According to LDA, MoZr2HfN4 (P-6m2) has a density of states within about 0.2 eV of the Fermi level of 0.504 states/eV per atom.
According to PBEsol+SOC, RuCs2ClBr5 (I4mm) has a density of states within about 0.2 eV of the Fermi level of 0.647 states/eV per atom, a largest spin moment on one atom of 1.343 μB and a largest orbital moment on one atom, in size of 0.259 μB.
According to HSE06, Al4CuRh3 (P4/mmm) has a density of states within about 0.2 eV of the Fermi level of 0.163 states/eV per atom.
At the r2SCAN level, AlPd2ScSr (I-4m2) shows a density of states within about 0.2 eV of the Fermi level of 0.640 states/eV per atom, a Drude plasma energy (mean over directions) of 3.830 eV, a Drude plasma energy (in the basal plane) of 3.958 eV, a Drude plasma energy (along c) of 3.561 eV, a resistivity times mean free path, ρλ (mean over directions) of 15.60 10⁻¹⁶ Ω m² and a resistivity times mean free path, ρλ (in the basal plane) of 14.68 10⁻¹⁶ Ω m².
According to r2SCAN, PtCoW (Imm2) (ε_[010] = -1%, uniaxial) has a density of states within about 0.2 eV of the Fermi level of 0.705 states/eV per atom, a mean Fermi velocity of 4.294 10⁵ m/s, an energy relative to the unstrained cell of 0.847 meV/atom and a uniaxial stress, positive in tension of -2.047 GPa.
At the HSE12 level, HfTaSi (Ima2) shows a density of states within about 0.2 eV of the Fermi level of 0.386 states/eV per atom.
According to SCAN, PdCo3GeSi3 (R3) has a density of states within about 0.2 eV of the Fermi level of 0.425 states/eV per atom.
At the LDA level, PbAu3Sr2 (R-3m) shows a density of states within about 0.2 eV of the Fermi level of 0.446 states/eV per atom.
According to HSE06, Al5Ta (P4/mmm) has a density of states within about 0.2 eV of the Fermi level of 0.437 states/eV per atom.
At the optB88-vdW level, PtSrBaCl (P2_1/m) shows a density of states within about 0.2 eV of the Fermi level of 0.394 states/eV per atom.
At the r2SCAN+D3(BJ) level, RuSrBa2O6 (I4/m) (under biaxial strain of -0.5% in the (001) plane) (remark: not the ground state) shows a density of states within about 0.2 eV of the Fermi level of 0.448 states/eV per atom, a spin polarisation near the Fermi level of 100 % and a largest spin moment on one atom of 1.197 μB.
At the LDA level, Al3Zr2 (P4/m) shows a density of states within about 0.2 eV of the Fermi level of 0.528 states/eV per atom.
According to LDA+SOC, Al3Ru4Ge (Pmmm) has a density of states within about 0.2 eV of the Fermi level of 0.682 states/eV per atom.
According to LDA, AlPd2Mg (Fm-3m) has a density of states within about 0.2 eV of the Fermi level of 0.370 states/eV per atom, a shear modulus (Hill average) of 43.68 GPa, a Young's modulus (Hill average) of 119.5 GPa, an elastic constant C11 of 172.8 GPa, an elastic constant C12 of 138.9 GPa and an elastic constant C44 of 80.66 GPa.
At the PBEsol level, ZrPdIn (Cmcm) shows a density of states within about 0.2 eV of the Fermi level of 0.642 states/eV per atom, a shear modulus (Hill average) of 43.17 GPa, a Young's modulus (Hill average) of 116.3 GPa, a Drude plasma energy (mean over directions) of 3.602 eV, a resistivity times mean free path, ρλ (mean over directions) of 15.68 10⁻¹⁶ Ω m² and a Poisson's ratio (Hill average) of 0.347.
According to HSE06, CaPdGa2Pb (I4mm) has a density of states within about 0.2 eV of the Fermi level of 0.241 states/eV per atom.